Computed values

Compound & Space group & System & Method & Remark & Result \\
\hline
RbLiTiF$_6$ & #149 & - & LAK & - & theoretical direct band gap 5.543 eV \\
MgAg$_3$ & #194 & - & hybrid DFT (HSE06) & doubtful: it includes the strain energy of another functional's geometry & ΔE$_f$ -0.15 eV atom⁻¹ \\
A15 Nb$_3$Ir & - & +1% (001) biaxial strain, out-of-plane dimension fixed & DFT (r2SCAN) & without LO-TO splitting & ω$_{max}$(Γ) 298 cm^-1 \\
AcBaO₂Br & I4mm & - & DFT (r2SCAN) & - & ε$_∞$ (isotropic average) 3.660; zero-frequency electronic refractive index (directional average) 1.913; extraordinary minus ordinary refractive index -0.104 \\